DFT results

PtNi2Si3 [R3m], Sn atom occupying a Si lattice site (site 1 of 3), 1-in-12 replacement | GGA-PBEsol | density of states N(E) averaged over approximately E_F ± 0.4 eV 0.405 states/eV per atom
PaCl4 [I41/amd], (110) surface, 11.7 Å film | HSE | E_vac − E_CBM 5.2 eV
BaCa3Pt6Cu2 [R3m] | GGA-PBEsol | aggregate compressional wave velocity V_P 4.038 km s⁻¹ | polycrystalline shear wave velocity 2.080 km s⁻¹ | elastic Debye temperature θ_D 263.1 K
(110) Ti3V2N4 surface [C2/m], d_slab = 11.1 Å | r²SCAN | vacuum work function 3.9 eV
tetragonal molybdenum digermanide, Cd atom occupying a Ge lattice site, 1-in-18 replacement | OFR2 (remark: doubtful: it includes the strain energy of another functional's geometry) | substitution energy 1.4 eV
YScN2 [C2] | r²SCAN | a-axis lattice constant 5.773 angstrom | lattice parameter b 9.991 angstrom | c-axis length 5.768 angstrom
Hf5AlSn2 [C2/c] | r²SCAN | a-axis lattice constant 12.34 angstrom | lattice parameter b 11.03 angstrom | c-axis length 5.518 angstrom
quadruple perovskite YFe4Cu3O12 [Im-3], Ir atom occupying a Fe lattice site, 1-in-8 replacement | DFT-LDA | density of states N(E) averaged over approximately E_F ± 0.4 eV 0.599 states/eV per atom | spin polarization P close to the Fermi level -13.22 % | net magnetic moment of the simulation cell (spin only) 19.8 μ_B | maximum atom-resolved spin moment 2.911 μ_B